BiMnF6 (space group P-1) | r2SCAN+U+rVV10 | density: 5.80 g/cc | energy above the convex hull of competing phases: 37 meV/atom
ScGeSeF5 (space group Imma) | G₀W₀@HSE06 | minimum direct G0W0 band gap (HSE06 starting point): 4.90 eV | Eg^dir − Eg (HSE06+G0W0): 0.30 eV
CoPtGa2O6 (space group Pbam) | r2SCAN+U | calculated energy band gap: 1.35 eV
Sc2WN4 (space group Pnma) | DFT (r2SCAN) | mean atomic volume: 13.1 A^3/atom
MnAl2 (space group C2/c), double counting: fixed, bands: pbesol, kelvin: 600 | PBEsol+DMFT at 600 K with a fixed double counting | smaller of the magnetic-ion shares of the valence and conduction band edge states in DMFT, taken as 0 when no gap exists or a wide band sets it: 0.00 %
FePd2 (space group Cmcm), non-spin-polarized | DFT (r2SCAN) | density: 11.09 g/cc | E_coh: 3.75 eV atom⁻¹ | electronic density of states at the Fermi level N(EF): 2.545 per eV per atom
Cu9Nb10F60 (space group I4/m) | r2SCAN+U (remark: the magnetic order is undecided) | maximum local moment m_max: 0.82 μB | saturation magnetisation μ_0M_s: 0.01 T | magnetic energy difference ΔE = E_other − EFM (lowest-energy other order): 0.0 meV per magnetic atom
CrTiN (space group P4/nmm), double counting: fixed, bands: pbesol, kelvin: 600 | PBEsol+DMFT at 600 K with a fixed double counting, paramagnetic | paramagnetic DMFT band gap: 0.0 eV | DMFT quasiparticle mass enhancement m*/mb: 1.34 | γ_DMFT per f.u.: 7.9 mJ/(mol K²) | maximum persistent local moment μ_loc (one Cartesian component, paramagnetic DMFT): 0.35 μB | largest single-axis instantaneous local moment from dynamical mean-field theory: 2.03 μB